First-principles data

bare InP(110), reaction Si2Cl6 → SiCl3* + SiCl3* (dissociative adsorption; SiCl3 = trichlorosilyl), 1.47 nm² cell; r2SCAN+rVV10; length of the new Si-P bond in the product: 2.20 Å; length of the new Si-In bond in the product: 2.62 Å